{"compound": "ZnSe", "space_group": "P4/nmm, No. 129", "system": "+3% biaxial strain in the (001) plane, other dimensions held", "method": "PET-MAD-S 1.6+D3(BJ) (machine-learned potential)", "energy relative to the unstrained cell [meV/atom]": 10.64, "mean in-plane stress, positive in tension [GPa]": 2.389}
{"compound": "WNb3O8", "space_group": "Cmmm, No. 65", "system": "+1% biaxial strain in the (010) plane", "method": "PET-OMat-S (machine-learned potential)", "energy relative to the unstrained cell [meV/atom]": 3.755, "mean in-plane stress, positive in tension [GPa]": 4.523}
{"compound": "Li8HfO6", "space_group": "R-3", "system": "+2% uniaxial strain along [0001]", "method": "MACE-MPA-0 (machine-learned potential)", "energy relative to the unstrained cell [meV/atom]": 1.779, "uniaxial stress, positive in tension [GPa]": 3.100}
{"compound": "GaS", "space_group": "R-3m, No. 166", "system": "-2% uniaxial strain along [1-100]", "method": "rev-vdW-DF2", "remark": "doubtful: it includes the strain energy of another functional's geometry", "energy relative to the unstrained cell [meV/atom]": 2.569}
{"compound": "α-quartz SiO2", "system": "+3% uniaxial strain along [0001]", "method": "DFT (PBE)", "energy relative to the unstrained cell [meV/atom]": 2.836, "uniaxial stress, positive in tension [GPa]": 2.583}
{"compound": "Ti2SrBaO6", "space_group": "Fm-3m, No. 225", "system": "+2.4% biaxial strain in the (001) plane, other dimensions held", "method": "rigid-ion Morse (force field)", "energy relative to the unstrained cell [meV/atom]": 15.14, "mean in-plane stress, positive in tension [GPa]": 7.594}
{"compound": "β′-ZnAg", "space_group": "Pm-3m, No. 221", "system": "-2.25% biaxial strain in the (001) plane", "method": "DFT (r2SCAN)", "remark": "doubtful", "energy relative to the unstrained cell [meV/atom]": 2.306}
{"compound": "Au", "system": "-0.8% biaxial strain in the (001) plane", "method": "EAM (force field)", "energy relative to the unstrained cell [meV/atom]": 0.647, "mean in-plane stress, positive in tension [GPa]": -0.802}
{"compound": "SnPb2SSe2", "space_group": "Immm, No. 71", "system": "+0.75% uniaxial strain along [100]", "method": "DFT (PBE)", "energy relative to the unstrained cell [meV/atom]": 0.294, "uniaxial stress, positive in tension [GPa]": 0.433}
{"compound": "Ni5PtFe2", "space_group": "Pmm2, No. 25", "system": "+3% uniaxial strain along [001]", "method": "PET-OMat-S (machine-learned potential)", "energy relative to the unstrained cell [meV/atom]": 5.056, "uniaxial stress, positive in tension [GPa]": 4.734}
{"compound": "Ni2CoSi6", "space_group": "Immm, No. 71", "system": "-3% uniaxial strain along [100]", "method": "MACE-MPA-0 (machine-learned potential)", "energy relative to the unstrained cell [meV/atom]": 6.446, "uniaxial stress, positive in tension [GPa]": -5.016}
{"compound": "Ni6FeMn", "space_group": "P4/mmm, No. 123", "system": "+0.8% uniaxial strain along [001]", "method": "PET-OMat-S (machine-learned potential)", "energy relative to the unstrained cell [meV/atom]": 0.307, "uniaxial stress, positive in tension [GPa]": 1.153}
{"compound": "zinc-blende AlAs", "space_group": "F-43m", "system": "-1.5% biaxial strain in the (001) plane", "method": "DFT (PBE)", "energy relative to the unstrained cell [meV/atom]": 3.703, "mean in-plane stress, positive in tension [GPa]": -1.680}
{"compound": "Mo2WSi6", "space_group": "C222, No. 21", "system": "+2% uniaxial strain along [100], other dimensions held", "method": "DFT (PBEsol)", "energy relative to the unstrained cell [meV/atom]": 6.881, "uniaxial stress, positive in tension [GPa]": 8.091}
{"compound": "ZrHf2S3Se3", "system": "nanosheet, +2% uniaxial strain along a shortest lattice vector, other dimensions held", "method": "PET-MAD-S 1.6+D3(BJ) (machine-learned potential)", "energy relative to the unstrained cell [meV/atom]": 3.572, "uniaxial stress, positive in tension [N/m]": 1.403}
{"compound": "Si3Ge3N8", "space_group": "Pm", "system": "-2.25% biaxial strain in the (001) plane", "method": "PBEsol+D3(BJ)", "remark": "doubtful: it includes the strain energy of another functional's geometry", "energy relative to the unstrained cell [meV/atom]": 15.73}
{"compound": "PtSnSe4", "system": "nanosheet, -1.2% biaxial strain in its plane", "method": "DFT (PBEsol)", "energy relative to the unstrained cell [meV/atom]": 3.460, "mean in-plane stress, positive in tension [N/m]": -1.087}
{"compound": "NiPdCoFe", "space_group": "Pmmm, No. 47", "system": "+3% uniaxial strain along [010], other dimensions held", "method": "EAM (force field)", "energy relative to the unstrained cell [meV/atom]": 6.298, "uniaxial stress, positive in tension [GPa]": 5.399}
{"compound": "W2Mo2S7Se", "space_group": "Pm", "system": "-0.8% biaxial strain in the (001) plane", "method": "PET-OMAD-S+D3(BJ) (machine-learned potential)", "energy relative to the unstrained cell [meV/atom]": 2.039, "mean in-plane stress, positive in tension [GPa]": -2.479}
{"compound": "Cu5YBa2S6", "space_group": "C2/m, No. 12", "system": "+1.5% biaxial strain in the (100) plane", "method": "MACE-MPA-0 (machine-learned potential)", "energy relative to the unstrained cell [meV/atom]": 3.071, "mean in-plane stress, positive in tension [GPa]": 1.548}
{"compound": "Ba2LaCu2TlO7", "space_group": "Pmm2", "system": "+1% uniaxial strain along [001], other dimensions held", "method": "DFT (r2SCAN)", "energy relative to the unstrained cell [meV/atom]": 0.652, "uniaxial stress, positive in tension [GPa]": 1.765}
{"compound": "SnSi7", "space_group": "P-43m, No. 215", "system": "+1% biaxial strain in the (001) plane", "method": "AM05", "energy relative to the unstrained cell [meV/atom]": 1.907, "mean in-plane stress, positive in tension [GPa]": 1.425}
{"compound": "NaNbO3", "space_group": "Pna21", "system": "+3% biaxial strain in the (001) plane", "method": "PET-OMat-S+D3(BJ) (machine-learned potential)", "energy relative to the unstrained cell [meV/atom]": 10.69, "mean in-plane stress, positive in tension [GPa]": 4.703}
{"compound": "InV4C3", "space_group": "P6_3/mmc, No. 194", "system": "+4.5% biaxial strain in the (0001) plane", "method": "PET-OMAD-S (machine-learned potential)", "energy relative to the unstrained cell [meV/atom]": 45.57, "mean in-plane stress, positive in tension [GPa]": 14.48}
{"compound": "Ti2SeS", "space_group": "Pmm2", "system": "+1.2% biaxial strain in the (010) plane", "method": "SevenNet-l3i5 (machine-learned potential)", "energy relative to the unstrained cell [meV/atom]": 3.313, "mean in-plane stress, positive in tension [GPa]": 2.681}
{"compound": "NiCo6Fe7", "space_group": "P2/m, No. 10", "system": "-1% biaxial strain in the (001) plane", "method": "MEAM (force field)", "energy relative to the unstrained cell [meV/atom]": 1.497, "mean in-plane stress, positive in tension [GPa]": -1.993}
{"compound": "CdSnCs2I6", "space_group": "P4/m, No. 83", "system": "+1.5% biaxial strain in the (100) plane", "method": "SevenNet-0 (machine-learned potential)", "energy relative to the unstrained cell [meV/atom]": 1.561, "mean in-plane stress, positive in tension [GPa]": 0.356}
{"compound": "PtTiCa2O6", "space_group": "C2/m, No. 12", "system": "-1% biaxial strain in the (010) plane", "method": "MACE-MPA-0+D3(BJ) (machine-learned potential)", "energy relative to the unstrained cell [meV/atom]": 2.740, "mean in-plane stress, positive in tension [GPa]": -3.953}
{"compound": "TiCr3Al2C2", "space_group": "P3m1", "system": "+1.2% uniaxial strain along [11-20]", "method": "PET-OMAD-S (machine-learned potential)", "energy relative to the unstrained cell [meV/atom]": 1.290, "uniaxial stress, positive in tension [GPa]": 2.929}
{"compound": "MgZn3O4", "space_group": "Pmm2", "system": "+1.5% biaxial strain in the (001) plane, other dimensions held", "method": "SCAN", "energy relative to the unstrained cell [meV/atom]": 5.459, "mean in-plane stress, positive in tension [GPa]": 4.797}
{"compound": "Ti3CaBa2O9", "space_group": "Cmmm, No. 65", "system": "+3.6% shear strain between [001] and [100]", "method": "MACE-MPA-0+D3(BJ) (machine-learned potential)", "energy relative to the unstrained cell [meV/atom]": 5.784, "shear stress [GPa]": 4.143}
{"compound": "TiGeO4", "space_group": "P2_1/c, No. 14", "system": "-4.5% uniaxial strain along [100]", "method": "DFT (PBEsol)", "energy relative to the unstrained cell [meV/atom]": 15.01, "uniaxial stress, positive in tension [GPa]": -10.37}